DFT results

- AlGaPN (Pmm2, No. 25): r²SCAN (remark: doubtful) density of states within about 0.4 eV of the Fermi level 0.033 states/eV per atom